## KSbTe2 [#166]
derived from perturbation theory for the dielectric response (r2SCAN) results
largest principal refractive index: 3.85
mean Born charge of Sb: 5.27 e

## Pb3Sb2Te6 [#10]
derived from perturbation theory for the dielectric response (r2SCAN) results
largest principal refractive index: 5.13
mean Born charge of Pb: 5.57 e

## KSn3SbTe5 [#160]
derived from perturbation theory for the dielectric response (r2SCAN) results
largest principal refractive index: 5.70
mean Born charge of Sb: 7.88 e

## PbBi2Po2Te2 [#166]
derived from perturbation theory for the dielectric response (r2SCAN) results
largest principal refractive index: 5.85
mean Born charge of Pb: 6.26 e